formula, space group, system, functional, remark, result
diamond cubic silicon, -, "As–Cl complex (As_Si–Cl_i), net magnetization 1 μB (q = +1), 0 μB (q = 0), metastable geometry for q = +1", HISS, it has rearranged away from the named sites; one charge is never the lowest (negative U); such values missed their lab check, vertical emission energy if radiative (electron capture at charge +1) 0.69 eV; vertical photoionization energy (electron release from charge 0) 1.36 eV; vertical emission energy if radiative (hole capture at charge 0) 0.06 eV; vertical photoionization energy (hole release from charge +1) 0.73 eV
4H-silicon carbide, -, "As–Cl complex (As_Si–Cl_C), h site of Si, k site of C, net magnetization 0 μB in the +2 charge state and 1 μB in the +1 charge state, +1 charge state in a metastable structure", HISS, such values missed their lab check, vertical emission energy if radiative (electron capture at charge +2) 0.43 eV; vertical photoionization energy (electron release from charge +1) 1.74 eV; vertical emission energy if radiative (hole capture at charge +1) 1.94 eV; vertical photoionization energy (hole release from charge +2) 3.25 eV
β-gallium oxide, #12, "Zr–vacancy complex (Zr_Ga–Vac_O), Ga site with 6 O neighbours at a mean 2.00 Å and O site with 3 Ga neighbours at a mean 1.87 Å, magnetic moment 0 μ_B at q = +1 and 1 μ_B at q = 0", DD-r2SCAN, the pair isn't bound at some charges; the host also self-traps holes; such values missed their lab check, vertical emission energy if radiative (hole capture at charge 0) 3.50 eV
hexagonal lanthanum oxide, #164, "Fe dopant on a La site (Fe_La), spin-polarized, total moment 6 μB at charge state +1 and 5 μB at charge state 0", HISS, such values missed their lab check, vertical emission energy if radiative (electron capture at charge +1) 3.41 eV; vertical photoionization energy (electron release from charge 0) 5.78 eV
monoclinic zirconia, #14, "Pd dopant on a Zr site (Pd_Zr), net magnetization 2 μB (q = +2), 1 μB (q = +1), metastable geometry for q = +1", DD-r2SCAN, the same atoms are lower as another defect; such values missed their lab check, vertical emission energy if radiative (electron capture at charge +2) 4.19 eV
zinc-blende gallium arsenide, -, "C–vacancy complex (C_As–Vac_Ga), net magnetization 1 μB (q = -1), 2 μB (q = -2), metastable geometry for q = -1", HISS, may be a broken-symmetry spin state; the pair isn't bound at some charges; such values missed their lab check, vertical emission energy if radiative (electron capture at charge -1) 0.81 eV; vertical photoionization energy (hole release from charge -1) 0.91 eV
rutile TiO2, P42/mnm, "W on Ti's site, net spin 1 μB at charge +1 and 2 μB at charge 0", DD-r2SCAN, depends on the cell's size; the host also self-traps holes; such values missed their lab check, vertical emission energy if radiative (hole capture at charge 0) 2.31 eV
wurtzite aluminum nitride, #186, "P dopant on a N site (P_N), net magnetization 0 μB (q = +2), 1 μB (q = +1), metastable geometry for q = +2", DD-r2SCAN, a lower electronic state was found; such values missed their lab check, vertical emission energy if radiative (electron capture at charge +2) 2.43 eV; vertical photoionization energy (hole release from charge +2) 4.22 eV
zinc-blende GaP, F-43m, "interstitial P, net spin 0 μB at charge +1 and 1 μB at charge 0, in a metastable form at charge 0", HISS, such values missed their lab check, vertical emission energy if radiative (electron capture at charge +1) 0.33 eV; vertical photoionization energy (electron release from charge 0) 1.25 eV; vertical emission energy if radiative (hole capture at charge 0) 1.30 eV; vertical photoionization energy (hole release from charge +1) 2.21 eV
α-quartz silica, #154, "Mg–vacancy complex (Mg_Si–Vac_O), net magnetization 0 μB (q = +2), 1 μB (q = +1), metastable geometry for q = +1", HSE06 hybrid DFT, it has rearranged away from the named sites; a lower electronic state was found; an unsure charge correction; such energies were too low in their lab check, vertical emission energy if radiative (electron capture at charge +2) 1.34 eV; vertical photoionization energy (hole release from charge +2) 6.48 eV
IGZO, #10, "N–Zn complex (N_O–Zn_Ga), cation-ordered structure, O site coordinated by 2 Ga + 2 Zn, average distance 1.99 Å, total magnetic moment 2 μB for q = 0 and 1 μB for q = -1, metastable configuration for q = -1", r2SCAN meta-GGA, one charge is never the lowest (negative U); the pair isn't bound at some charges; such energies were too low in their lab check, vertical emission energy if radiative (electron capture at charge 0) 0.57 eV; vertical photoionization energy (electron release from charge -1) 1.68 eV; vertical emission energy if radiative (hole capture at charge -1) 0.11 eV; vertical photoionization energy (hole release from charge 0) 1.22 eV
bixbyite indium oxide, #206, "Ag dopant on an In site (Ag_In), In sublattice position coordinated by 6 O atoms, mean separation 2.19 Å, total spin magnetization 0 μB (charge state 0), 1 μB (charge state -1)", HISS, the host also self-traps holes; such values missed their lab check, vertical emission energy if radiative (hole capture at charge -1) 1.03 eV; vertical photoionization energy (hole release from charge 0) 3.41 eV